DFT results

Q: What does LDA give for ScAlWO6 (P-31c)?
A: The calculated VBM–CBM gap is 2.8 eV.

Q: What does HISS give for TiNbVBi (I4/mmm)?
A: The calculated VBM–CBM gap is 0.0 eV.